DFT results

compound, symmetry, functional, computed VBM–CBM gap [eV]
NpReB4, Cmmm, r2SCAN meta-GGA, 0.00